First-principles data

Task: estimate the r2SCAN+rVV10 result for a substrate-free alpha-Al2O3 film (R-3c corundum) with (0001) orientation and 7 layers of cations (Miller indices for a 4.8 × 4.8 × 13.0 Å cell, 2×2 supercell, unpassivated, 2 Ca_Al + 1 V_O per 78 Å² cell, dopants in the surface cation layer) (remark: not checked against measurements).
Answer: solution energy (taking up rock-salt CaO and giving off corundum) 0.487 eV per Ca and change on doping in the vacuum-level step (face near the dopants minus far face) 1.21 eV

Task: estimate the RPBE on rescaled r2SCAN geometries result for a suspended (110)-oriented film, 0.44 nm in thickness, of tetragonal Os2Al3 (I4/mmm) (conduction along [1-10] at 300 K, 2 atomic planes thick) (remark: not checked against measurements).
Answer: ballistic conductance per width (Fermi level shifted by -0.2 eV) 3.10 G₀/nm, ballistic conductance per width (Fermi level shifted by -0.1 eV) 2.92 G₀/nm, ballistic conductance per width (Fermi level shifted by +0.1 eV) 1.58 G₀/nm and ballistic conductance per width (Fermi level shifted by +0.2 eV) 2.02 G₀/nm

Q: What does r2SCAN+rVV10 give for the band of the in-plane vibration of H bonded to three Ir (the lower in wavenumber of 2 such; one mode per cell) at the reacting site before the step OMe* + H* → MeOH (earlier: MeOH dissociates at a bond to H) on clean Ir(111) (1.0 nm² supercell) (remark: such values missed their lab check in r2SCAN+rVV10)?
A: The harmonic wavenumber is 656 cm-1 and the harmonic wavenumber with D in place of H is 464 cm-1.

Task: estimate the HSE06-D3(BJ)//r2SCAN+rVV10 result for the etch step (*O)3SiCl + HF(g) + H2O(g) → (*O)2SiClF + *OH + H2O(g) (HF breaking the Si-O back bond, with H2O as the proton's relay) on α-cristobalite SiO2(101) surface with a coverage of 4.9 Cl/nm² (1.63 nm² supercell).
Answer: calculated gap of the thin slab with its surface states (before the step) 7.76 eV, highest occupied level of the slab (before the step, relative to vacuum) -9.27 eV, lowest unoccupied level of the slab (before the step, relative to vacuum) -1.51 eV, calculated gap of the thin slab with its surface states (at the transition state) 7.23 eV, calculated gap of the thin slab with its surface states (after the step, with any gaseous product gone) 7.62 eV and highest occupied level of the slab (after the step, with any gaseous product gone, relative to vacuum) -9.08 eV

Task: estimate the harmonic transition-state theory on RPBE//rev-vdW-DF2 result for the reaction NiCp(NO)* → Ni(NO)* + (Cp)* on Al/Ni-terminated NiAl(110) precovered with 22.4 Ni per nm² (0.94 nm² surface supercell) (remark: the surface itself rearranges; the layer rearranges into a higher form than its reference, and a lower one may exist; only an estimate, as no saddle converged; may be too fast, as any rise to the separated fragments isn't counted).
Answer: log10 of the reaction probability per collision from the gas (300 °C) 0.0

Q: What does DD-r2SCAN + one-dimensional multiphonon theory with HSE06 coupling give for Mn on Ti's site in tetragonal SrTiO3 (I4/mcm) (net spin 4 μB at charge -1 and 5 μB at charge -2) (remark: depends on the cell's size; may include a distortion of the host itself; from an extrapolated curve; such values missed their lab check badly, and real capture can be far faster)?
A: The direct multiphonon capture cross-section at 300 K (electron capture at charge -1) is 8.9e-17 cm².

Task: estimate the r2SCAN on r2SCAN+rVV10 geometries result for a surface O atom (bonded to Si, and to Ga of the adsorbate; level with the adsorbate-free surface's top heavy atom) beside the adsorbed product of the step O-H* + GaMe3 → O-GaMe2* + CH4 on Si(100)(2×1) with 0.5 ML OH and 0.5 ML H paired on each dimer, with OH confined to one side of the row (at a coverage of 0.85/nm²) (remark: the surface is metastable, as it has a lower form; the product may have lower forms).
Answer: Bader charge of O (ground state) -1.50 e and Bader charge of O (with the core hole, counting its charge) -0.88 e

Task: estimate the r2SCAN+rVV10 result for the ligand transfer F* + Hhfac → hfac* + HF, which hands hfac to a top Al atom (originally bonded to 4 F and 2 O) on amorphous-phase AlOF (surface unit cell of 1.39 nm²) (remark: one site of one small amorphous model; the starting site has a lower form).
Answer: length of the new O-Al bond in the product 1.78 Å

Q: What does r2SCAN+rVV10 give for a shorted capacitor of wurtzite Al0.67Sc0.33N (0001) on Mo(110) and under Ti-ended TiN(111) (8 cation planes thick, ordered alloy with zigzag chains of the rarer cation, bcc Mo and rock-salt TiN strained to fit the film, abrupt single-domain model) (remark: not checked against measurements; the top electrode is strained by up to 5.6%)?
A: The difference between the polarities in the two interfaces' mean electron barrier (polarized up minus down) is 0.39 eV, the energy difference between the polarities (polarized up minus down) is 0.83 J/m² and the voltage on the top electrode that makes both polarities equally stable (to first order) is -0.37 V.

Q: What does HSE give for Hg_{Ge} in tetragonal germanium dioxide (charge -1, spin 1/2, about D2h symmetry, nucleus: Ge with 6 O at 1.86 to 1.91 Å, 5.77 Å from the atom with the most spin, mean of 2 alike) (remark: the isotropic part lacks core polarization)?
A: The isotropic ⁷³Ge hyperfine coupling a is 0.84 MHz and the axial ⁷³Ge hyperfine coupling b (A∥ = a + 2b) is -0.03 MHz.

Task: estimate the r2SCAN+rVV10 result for substitutional defect Pb_Se in an unsupported 2H-MoSe2 sheet one monolayer thick (remark: a lower bound, as the guest's own compounds aren't counted; not checked against measurements).
Answer: formation energy when neutral (Mo-rich, with Pb from fcc Pb) 1.52 eV and formation energy when neutral (Se-rich, with Pb from fcc Pb) 2.55 eV

Task: estimate the rev-vdW-DF2 result for the reaction Al(C2H5)* + H* → Al* + C2H6* on Al/Cu-terminated θ-CuAl2(101) (remark: this method missed its lab check).
Answer: activation barrier from the separately adsorbed reactants 1.49 eV

Task: estimate the LAK result for F_i in the amorphous HfO2 plus amorphous SiO2 stack between TiN(001) electrodes, with an excess O areal density of 1.7 nm⁻² (2.6 Å inside the electrode from interface 1 (with the amorphous HfO2), 8.6×10¹³ per cm²) (remark: one site in one model).
Answer: Bader charge of the F atom -0.84 e

Q: What does HSE06 on r2SCAN geometries give for the O atom (of those within 4 Å) whose 1s level changes most at an O vacancy (charge 0) in a-In–Ga–Zn–O with cation ratio In:Ga:Zn = 4:1:1 (remark: such values missed their lab check; a learned potential made the glass; some sites may ionize in a larger cell; some sites aren't minima in HSE06; some sites include a lasting rearrangement of the glass)?
A: The size of the quadrupole coupling C_Q of ¹⁷O (mean over 25 sites) is 3.76 MHz, the size of the quadrupole coupling C_Q of ¹⁷O (lowest of 25 sites) is 1.13 MHz, the size of the quadrupole coupling C_Q of ¹⁷O (highest of 25 sites) is 6.22 MHz, the scatter (1σ) of the size of the quadrupole coupling C_Q of ¹⁷O (over 25 sites) is 1.49 MHz, the size of the quadrupole coupling C_Q of ¹⁷O (mean over the 4 sites where it's bonded to 2 In and 1 Ga) is 4.70 MHz and the size of the quadrupole coupling C_Q of ¹⁷O (mean over the 3 sites where it's bonded to 2 In and 1 Zn) is 5.45 MHz.

Task: estimate the RPBE//rev-vdW-DF2 result for CH3C(CH3)NC(CH2)NCH(CH2)CH2(ads) → CH3C(CH2)NC(CH2)NCH(CH2)CH2(ads) + H(ads) on NiSi(010) (Ni/Si termination, b < a < c) (remark: not checked against measurements; may include a sideways shift of the top layer, which this method favours).
Answer: reaction energy (each species adsorbed separately) -0.97 eV

Task: estimate the r2SCAN on r2SCAN+rVV10 geometries result for the adsorbed product of the step Ge-H* + Sn(NMe2)4 → Ge-Sn(NMe2)3* + HNMe2 on Ge(100)-(2×1), with one H on each dimer atom (coverage 0.78 per nm²) (remark: the product may have lower forms).
Answer: shift of the vacuum level by the adsorbate (relative to the adsorbate-free surface) -0.08 eV

Task: estimate the HSE06 on r2SCAN geometries result for an O atom (bonded to 2 In and 1 Zn at 1.96 to 2.07 Å) in amorphous In-Ga-Zn oxide (In:Ga:Zn = 1:1:2) (defect-free, quenched sample 8) (remark: such values missed their lab check; a learned potential made the glass).
Answer: quadrupole coupling C_Q of ¹⁷O 4.03 MHz

Q: What does LAK with a full core hole on r2SCAN geometries give for an O atom (of a hydroxyl; neighbours In at 2.14 Å (which has 5 O), In at 2.28 Å (5 O), In at 2.34 Å (6 O); H at 1.027 Å; 1.03 Å from the defect) at interstitial H (charge +1; as a hydroxyl; nearest metals In at 2.6 Å, In at 2.7 Å, In at 2.7 Å, In at 2.9 Å and In at 2.9 Å) in In2O3 (amorphous) (broadened by 1 eV, energy scale aligned to the experimental peak of ZnO) (remark: not checked against measurements; a learned potential made the glass)?
A: The peak cross-section of the O K-edge absorption (1st of 2 peaks) is 0.75 Mb and the peak cross-section of the O K-edge absorption (2nd of 2 peaks) is 1.52 Mb.

Q: What does r²SCAN give for In_{Zn}–V_{Zn} in zincite (zinc oxide) (lowest-energy structure taken separately for each charge) (remark: not checked against measurements)?
A: The lowest principal value of the elastic dipole (positive if it expands the crystal) (charge -1, Fermi level at the valence band top) is -2.2 eV, the middle principal value of the elastic dipole (positive if it expands the crystal) (charge -1, Fermi level at the valence band top) is 5.5 eV and the highest principal value of the elastic dipole (positive if it expands the crystal) (charge -1, Fermi level at the valence band top) is 5.7 eV.

Q: What does r²SCAN give for B on Al's site next to Si on Al's site in wurtzite AlN (P63mc) (charge -1, C1 symmetry)?
A: The bond length Si-N (the shortest at the defect) is 1.687 Å, the mean distance from B to 3 N neighbours (for the defect's B) is 1.674 Å and the net spin moment is 0 μB.

Task: estimate the r2SCAN+rVV10//rev-vdW-DF2 result for the reaction H2* → 2 H* on Mo(321) precovered with 10.8 O per nm² (1.11 nm² cell) (remark: not checked against measurements).
Answer: reaction energy (each species adsorbed separately) -1.11 eV

Task: estimate the r2SCAN+rVV10 result for Te on S's site beside a vacancy of S in the same plane in free-standing monolayer 2H-WS2 (remark: not checked against measurements).
Answer: binding energy (positive if they attract) (between neutral defects) 0.06 eV

Task: estimate the CCSD(T)//ωB97X-D3(BJ) result for gaseous Fe(O2CH)2 (name: bis(formato)iron) (remark: not checked against measurements).
Answer: vertical ionization energy 9.28 eV, adiabatic ionization energy 8.72 eV, adiabatic electron affinity (the anion is rearranged) 1.07 eV and anion vertical detachment energy (the anion is rearranged) 2.18 eV

Q: What does r2SCAN ΔSCF on r2SCAN+rVV10 geometries give for a C atom (bonded to 3 H and C) of intact adsorbed BuPO3H2 on Ru(0001), with a quarter layer of O in hcp hollows (2×2) (coverage 0.57 per nm²) (remark: not checked against measurements)?
A: The core-level C 1s binding-energy shift (relative to C bonded to 3 H and C in gaseous BuPO3H2, after adding the adsorbate-free surface's work function) is -1.27 eV, the initial-state part of the C 1s shift (relative to C bonded to 3 H and C in gaseous BuPO3H2, after adding the adsorbate-free surface's work function) is 0.45 eV and the final-state (screening) part of the C 1s shift (relative to C bonded to 3 H and C in gaseous BuPO3H2, after adding the adsorbate-free surface's work function) is -1.72 eV.

Q: What does r2SCAN on r2SCAN+rVV10 geometries give for a Cl atom (bonded to Al) of intact adsorbed AlCl3 on clean monoclinic HfO2(001) surface (at a coverage of 0.95/nm²) (remark: the surface is metastable, as it has a lower form; at best metastable, as a reacted form is lower)?
A: The Bader charge of Cl (ground state) is -0.80 e, the Bader charge of Cl (with the core hole, counting its charge) is 0.03 e and the adsorbate's gain of Bader electrons with the core hole (which overstates the charge transfer) is 0.18.

Task: estimate the LAK on r2SCAN geometries result for an O atom (bonded to 1 Ga and 2 Zn; 3.16 Å from the defect) at an O vacancy (charge +2; the missing O was bonded to 2 In and 2 Zn; nearest metals Zn at 2.2 Å, Zn at 2.2 Å, Ga at 2.7 Å, In at 2.8 Å and In at 2.9 Å) in a-In–Ga–Zn–O with cation ratio In:Ga:Zn = 1:1:4 (remark: such values missed their lab check; a learned potential made the glass).
Answer: quadrupole coupling C_Q of ¹⁷O 4.87 MHz

Q: What does HSE06 (partly with r2SCAN force constants) + T-matrix and Boltzmann transport give for F_{O} in monoclinic zirconia (P2_1/c) (O_3c site, defect charge +1, scattering by carriers omitted, directional average) (remark: the same calculation in r2SCAN missed its lab check on dopants that give free carriers; the defect's scattering is probably a little low; the host's anharmonic force constants fit less well than usual)?
A: The threshold defect concentration (lowering the lattice thermal conductivity at 300 K by 10%) is 3.5e+20 cm⁻³.

Q: What does r2SCAN+rVV10 on r2SCAN geometries give for interstitially incorporated Co in amorphous Ta2O5 (q = +1, midgap Fermi level, mean over the most stable site in each supercell) (remark: not checked against measurements; a learned potential made the glass)?
A: The solution energy (against bulk Co) is 0.07 eV and the solution energy (against a free Co atom) is -4.82 eV.

Task: estimate the rev-vdW-DF2 result for interstitial N in the subsurface of Al/Ru-terminated RuAl(110) (4 N adatoms per cell (5.3 nm⁻²), the most weakly bound one moved to its preferred subsurface site no deeper than 2.15 Å while the rest remain adsorbed).
Answer: height of N above the clean surface's top atoms -0.93 Å, distance from N to the nearest Al 1.88 Å, distance from N to the nearest Ru 2.06 Å, distance from N to the nearest other N of the layer 3.65 Å and Bader charge of N -1.68 e

Task: estimate the HSE06 ΔSCF on r2SCAN geometries result for a Zn atom (with a share of the trapped electrons; neighbours O at 1.93, 1.98 and 2.05 Å; nearest metal In at 2.56 Å; 2.19 Å from the defect) at an O vacancy holding one H (charge -1; as H on metal; the missing O was bonded to 2 In, 1 Ga and 1 Zn; nearest metals Ga at 2.1 Å, In at 2.2 Å, Zn at 2.2 Å, In at 2.4 Å and Zn at 3.2 Å) in a-In–Ga–Zn–O with cation ratio In:Ga:Zn = 1:3:2 (remark: not checked against measurements; a learned potential made the glass; it may ionize in a larger cell; metals trap two of the electrons, and in HSE06 such forms are almost never as stable as charge +1; without the cell's charged background, about 0.2 eV higher per unit of positive charge).
Answer: core-level Zn 2p binding-energy shift (relative to its element's mean in the defect-free film) -0.70 eV

Task: estimate the DD-PBE0 result for interstitial H in amorphous In-W oxide (In:W = 5:1) (165-atom sample no. 2) (remark: a learned potential made the glass; the activation energy is too high, to judge by measurements on In-Ga-Zn oxides).
Answer: long-range migration barrier from the deepest site (charge +1) 1.71 eV

Task: estimate the r2SCAN+rVV10 result for the reaction NH2* + H2O → OH* + NH3 (surface group's replacement) on amorphous Si2N2O with 1.7 NH2, 3.4 OH and 3.4 NH per nm² (1.18 nm² cell) (remark: its edge-sharing tetrahedra may be unusually reactive; one patch of a glass that a learned potential made).
Answer: zero-point correction to the reaction energy (from the separated reactants to the separated products) 0.04 eV